DFT results

amorphous gallium zinc oxide (Ga:Zn = 1:1 in atomic ratio) with interstitial hydrogen was studied in HSE06 (remark: a learned potential made the glass; not checked against measurements; in r2SCAN it would probably ionise first at some sites; a larger cell would probably lower r2SCAN's barrier at some sites), where its site-to-site standard deviation of the minimum single-hop barrier from metal-bound H to a hydroxyl, q = -1 equals 0.35 eV.
an antiparallel bilayer of GaSe-type InS on ZrSe2 in AbC BaaB stacking (sites lettered from the bottom, anions in capitals, strained to a common lattice) was studied in rev-vdW-DF2 (remark: not checked against measurements), where its electrostatic potential difference (vacuum above minus vacuum below) equals -86.8 mV, its interlayer shear phonon frequency with the layers treated as rigid equals 12.3 cm^-1 and its rigid-layer breathing mode frequency equals 28.2 cm^-1.
MoO2Cl2 adsorbed on fluorinated rutile GeO2(110), with 5.6 terminal F and 5.6 bridging F per nm² (coverage 0.93 per nm², reacted: MoO2FCl2 (with F from the surface, on Ge)) was studied in r2SCAN+rVV10 (remark: not checked against measurements; depends on the slab's thickness; other products may be lower), where its E_ads for reactive adsorption from the gas phase (negative if exothermic) equals -0.67 eV.
the reaction Co(acac)3* → Co(acac)2* + acac* on Co/Si-terminated CoSi(100) precovered with 5.1 Cl per nm² (1.56 nm² cell, acac: acetylacetonate) was studied in rev-vdW-DF2 (remark: this method missed its lab check on clean surfaces' barriers; only an estimate, as no saddle converged), where its activation barrier relative to the adsorbed reactant equals 1.38 eV and its E_TS relative to the gas-phase reactant equals 0.69 eV.
One triplet O2 molecule in vitreous La2Si2O7 (at one cell's bottleneck, centred 1.36 Å from the nearest atom of the undisturbed glass, closest contact O to O 2.51 Å) was studied in r2SCAN on r2SCAN+rVV10 geometries (remark: not checked against measurements; a learned potential made the glass; bonds of the glass change; the search can miss sites where the gas takes an electron or reacts; a lower path may be missing), where its E_a for permeation (highest transition state on the easiest route through the glass vs. the free gas) equals 2.59 eV and its energy barrier for diffusion along the easiest path through the glass (highest point minus lowest-energy site) equals 2.42 eV.
one calcium atom on an unsupported GaS monolayer with one sulfur vacancy on the upper side (where it lands from above) was studied in r2SCAN+rVV10, where its net Bader charge of Ca equals 1.49 e, its local magnetic moment on the Ca atom from Hirshfeld partitioning equals 0.00 Bohr magnetons, its total spin moment M_tot equals 0.0 Bohr magnetons, its shortest Ca–S interatomic distance equals 2.56 angstrom and its shortest Ca–Ga interatomic distance equals 2.85 angstrom.
An O atom (bonded to 1 In and 3 Zn; 3.16 Å from the defect) at an O vacancy (charge 0; the missing O was bonded to 1 In and 3 Zn; nearest metals Zn at 1.6 Å, Zn at 2.1 Å, Zn at 2.3 Å, In at 2.6 Å and Zn at 3.3 Å) in amorphous oxide of In and Zn in the atomic ratio 1:5 was studied in r2SCAN (remark: such values missed their lab check; a learned potential made the glass; the sign means little, as η is near 1), where its ¹⁷O NMR quadrupolar coupling parameter C_Q equals 1.19 MHz and its η (EFG) equals 0.95.
Within r2SCAN, Zn transport along the (20-21)/[1-210] symmetric tilt grain boundary in hexagonal close-packed Ru (remark: this method missed its lab check) is found to have an excess energy of Zn on a substitutional site over the most favorable Zn configuration there of 0.00 eV and an energy of substitutional Zn paired with an Ru-site vacancy, relative to the lowest-energy Zn state there of 1.81 eV.
Within HISS, Co on Si's site in Si2N2O [Cmc21] (net spin 6 μB at charge +1 and 5 μB at charge 0) (remark: the carrier changes its orbital on the way; such barriers missed their lab check, and real ones can be far lower) is found to have a classical hole capture barrier at charge 0 from the configuration coordinate diagram of 0.03 eV and a hole capture barrier from Marcus theory (initial charge state 0) of 0.01 eV.
the reaction Al(CH3)2Cl* → Al(CH3)Cl* + CH3* on Al-terminated Al3Ta(110) precovered with 8.6 CH3O per nm² (1.4 nm² cell) was studied in r2SCAN+rVV10//rev-vdW-DF2 (remark: the same calculation in rev-vdW-DF2 missed its lab check on clean surfaces' barriers; an adsorbed state may be short-lived; the layer has a lower arrangement that the search missed; the surface itself rearranges; the layer rearranges into a higher form than its reference, and a lower one may exist), where its activation barrier relative to the adsorbed reactant equals 1.78 eV.
A Cl atom (bonded to Mo) of intact adsorbed MoO2Cl2 on bare h-La2O3(0001) (coverage 0.83 per nm²) was studied in r2SCAN on r2SCAN+rVV10 geometries (remark: a little less sure, as it converged slowly), where its Bader charge on Cl in the core-hole state, including the charge of the hole equals 0.11 e and its number of electrons gained by the adsorbate on core-hole formation from Bader analysis, which overestimates the charge transfer equals 0.27.
N on O's site next to N on O's site in monoclinic ZrO2 [P21/c] (charge +2, at a 3-fold site of O, C1 symmetry, atom: the other of the defect's two N, with 1 N and 2 Zr as neighbours) was studied in r2SCAN (remark: the ground state's spin is unsure), where its highest single-atom vibrational wavenumber with all other atoms frozen equals 1045 cm^-1, its second-highest vibrational wavenumber from the single-atom partial Hessian (all other atoms frozen) equals 494 cm^-1 and its Einstein wavenumber along the softest principal axis (all other atoms fixed) equals 312 cm^-1.
Within HSE06, Ga_i point defect near the interface of a-Al2O3 on a-InGaZn4O7 (0.2 Å into the amorphous Al2O3 from interface 1, bonded to 4 O at charge +3, bonded to 3 O + 2 Zn at charge +1, Fermi level at the VBM of amorphous InGaZn4O7, against α-Ga) (remark: one site in one model; a hybrid's energy for a metal is a doubtful reference; not checked against measurements) is found to have a formation energy for a defect charge of +1 of -1.58 eV.
Within ωB97M-V/SMD//B3LYP-D4, Ge–Si oxidation by ClO⁻(aq) in SiGe modeled as the Ge(OH)3-SiH3 cluster (3 further explicit waters, etchant at 1 mol/L, multistep oxidation) (remark: this method missed its lab check) is found to have a ΔE_el(separated reactants → reactant complex) of -48.3 kJ mol⁻¹, an electronic energy of the Si–O bond-forming first transition state with respect to the separated reactants of -45.9 kJ mol⁻¹, an intermediate (bond intact) ΔE_el vs. infinitely separated reactants of -53.9 kJ mol⁻¹, an electronic energy of the second transition state relative to the separated reactants (Ge-O forms, Ge-Si breaks and O-Cl breaks) of -45.0 kJ/mol and a relative electronic energy of the product complex (separated reactants set to zero) of -499.1 kJ mol⁻¹.
Within optB88-vdW//rev-vdW-DF2, on-surface decomposition of Al(CH3CH(CH2)CH3)2I* to Al(CH3CH(CH2)CH3)2* and I* on D0₂₃ ZrAl3(110) with Al termination (remark: this method puts whole depositions too far uphill) is found to have an energy of reaction with all species adsorbed separately of -0.36 eV.
Within r2SCAN, the 12 Zn atoms in amorphous oxide of Ga and Zn in the atomic ratio 5:1 (defect-free, quenched sample 8) (remark: not checked against measurements; a learned potential made the glass) is found to have an initial-state Zn 1s core-electron binding energy (CEBE) relative to the mean of all Zn atoms, averaged across the 9 with bonds to 4 O of 0.00 eV and an initial-state Zn 1s core-electron binding energy (CEBE) relative to the mean of all Zn atoms, averaged across the 3 with bonds to 5 O of -0.01 eV.
atomic O adsorbed on Mo(321) precovered with 1.8 acac per nm² (1.67 nm² cell, acac: acetylacetonate) was studied in rev-vdW-DF2 (remark: this method missed its lab check on clean surfaces; the layer has a lower arrangement that the search missed), where its formation energy referenced to gas-phase H2O and H2 equals -1.92 eV.
An Al atom (bonded to 1 Ga at 2.41 Å and 3 As at 2.46 Å; bonded to the added Ga; 3.5 Å into the Al0.25Ga0.75As from the interface) at Ga on As's site (charge -1; spin moment 1 μB; 4.9 Å into the Al0.25Ga0.75As from the interface) in a stack of pseudomorphic Al0.25Ga0.75As on GaAs(001) was studied in r2SCAN ΔSCF on HSE06 geometries (remark: atoms' shifts narrowly missed their lab check; one small model of the interface; the alloy is an ordered stand-in; the mean of any spin-split line; not converged with the cell's size; the frozen core made Al's shifts 12% off in test molecules), where its Al 2p core-level shift (CLS) referenced to the same atom in the defect-free cell equals -1.05 eV.
Ag on Sc's site in ScAl [Pm-3m] (rich limits set by the pure elements or spontaneous vacancies, ignoring other compounds) was studied in r2SCAN (remark: not checked against measurements), where its heat of solution of bulk silver at the Sc-rich limit equals 0.99 eV and its heat of solution of bulk silver at the Al-rich limit equals 0.01 eV.
Within HSE06, P replacing Si neighboring N replacing O in hafnon (hafnium silicate) (charge -1, spin 1/2, about C1 symmetry, nucleus: O with 1 Si at 1.61 Å and 2 Hf at 2.18 to 2.19 Å, 2.19 Å from the atom with the most spin, the higher in isotropic coupling's size of 2 such) (remark: this charge is never the stable one) is found to have an isotropic hyperfine parameter a for ¹⁷O of 7.87 MHz, an anisotropic part b of the ¹⁷O hyperfine interaction (A∥ = a_iso + 2b) of -1.59 MHz, a local spin population from Voronoi analysis of 0.045 electrons, a spin-up minus spin-down s occupation in the atom's PAW sphere of -0.001 electrons and a site-projected net spin of p character (PAW sphere) of -0.001 electrons.
Within RPBE on r2SCAN geometries, the recoil ejection of SiH2 from the surface of initially bare Si(100), with buckled dimers (p(2×2)), then modified (added HBr: 5.1 per nm²) (kick along the outward normal to the group SiH2 as a whole, which has 2 Si-Si bonds to the surface and whose Si lies 2.05 Å below the highest atom, 1.18 nm² cell at 0 K) (remark: the same calculation in r2SCAN missed its lab check on differences between elements' cohesive energies) is found to have an energy to remove a neutral SiH2 fragment to infinity without any relaxation of 4.34 eV.
Within HSE06, Y replacing Al neighboring Y replacing Al in alpha-aluminum oxide [R-3c, no. 167] (charge +1, spin 1/2, about C1 symmetry, nucleus: O with 4 Al at 1.86 to 1.99 Å, 2.57 Å from the atom with the most spin) is found to have a site-projected net spin of p character (PAW sphere) of 0.041 electrons.
the Au adatom defect in free-standing monolayer MoSi2N4 was studied in HSE06 (remark: not checked against measurements), where its binding energy of the free neutral atom to the sheet (positive if bound) equals 0.05 eV.
Within r2SCAN with semicore states, an O atom (bonded to 3 In and 1 Zn at 1.94 to 2.55 Å) in amorphous oxide of In and Zn in the atomic ratio 1:1 (defect-free, quenched sample 5) (remark: such values missed their lab check; a learned potential made the glass) is found to have a ¹⁷O NMR quadrupolar coupling parameter C_Q of -1.38 MHz.
Cu(cod) adsorbed on Al/Cu-terminated θ-CuAl2(101) (cod: 1,5-cyclooctadiene) was studied in RPBE//rev-vdW-DF2 (remark: the same calculation in rev-vdW-DF2 missed its lab check), where its formation energy referenced to solid Cu and gas-phase CH4 and H2 equals 9.52 eV.
Ti diffusion by exchange with a vacancy in Ni2Al3 [P-3m1, no. 164] (on Ni's site, paired with a vacancy of Ni) was studied in RPBE on r2SCAN geometries (remark: the same calculation in r2SCAN missed its lab check; an upper bound), where its diffusion activation energy at constant vacancy concentration equals 0.98 eV.
A C atom (in C8H13Pt; bonded to H and 2 C; C-C 1.37 to 1.45 Å) of reacted Pt(MeCp)Me3 (split into C8H13Pt (on Ge and Si) and CH3 (on Si)) on buckled-dimer Si0.5Ge0.5(100)p(2×2) surface without adsorbates (coverage 0.82 per nm²) was studied in r2SCAN on r2SCAN+rVV10 geometries (remark: one random arrangement of the alloy; other products may be lower), where its initial-state Bader charge of C (no core hole) equals -0.08 e.
Within r2SCAN, Cu at the Σ9 symmetric tilt GB in fcc Ir with boundary plane (114) and tilt axis [1-10] (0.8 solute atoms per nm²) (remark: this method missed its lab check; a lower structure may exist) is found to have a min. E_seg, E(most stable segregation site) − E(most stable site in bulk Ir) of -0.46 eV.
Within r2SCAN with semicore states, an In atom (bonded to 6 O at 2.07 to 2.44 Å) in amorphous In-Zn oxide (In:Zn = 2:1) (defect-free, quenched sample 3) (remark: such values missed their lab check, which had only other elements; a learned potential made the glass) is found to have a QCC C_Q for In-115 of -189 MHz.
A Ga atom (bonded to 4 O; 3.56 Å from the defect) at an O vacancy holding two H (charge +2; as one H on metal and a hydroxyl; the missing O was bonded to 3 Ga; nearest metals Ga at 1.8 Å, Ga at 1.9 Å, Ga at 2.3 Å, Ga at 3.0 Å and Ga at 3.7 Å) in amorphous Ga2O3 was studied in LAK on r2SCAN geometries (remark: such values missed their lab check; a learned potential made the glass), where its quadrupole interaction constant C_Q of the ⁷¹Ga nucleus equals 36.6 MHz.
The band of the bend of OH bonded to Ga (one mode per cell) at the reacting site before the step O-SnMe3* + H2O → O-SnMe2(OH)* + CH4 (earlier: SnMe4 binds at O-H and loses Me as CH4) on amorphous InGaZnO4 slab bearing 6.9 OH per square nanometer of surface (1.2 nm² cell) was studied in rev-vdW-DF2 (remark: such values missed their lab check in r2SCAN+rVV10; one small patch, and a learned potential made the glass), where its band position (harmonic approximation) equals 813 cm^-1.
adsorbed CH2C(CH)CH2 → adsorbed CH2C(C)CH2 + adsorbed H on η2-CuAl(001) with Al/Cu termination, lattice axes labelled so that b < c < a was studied in harmonic transition-state theory on r2SCAN+rVV10//rev-vdW-DF2 (remark: the same calculation in rev-vdW-DF2 missed its lab check on barriers), where its log10(k_f/s⁻¹) at 200 °C equals -1.3, its log10(k_f/s⁻¹) at 300 °C equals 1.3, its log10(k_f/s⁻¹) at 400 °C equals 3.1 and its log10(k_rev/s⁻¹) at 300 °C, per site at unit coverages equals 6.5.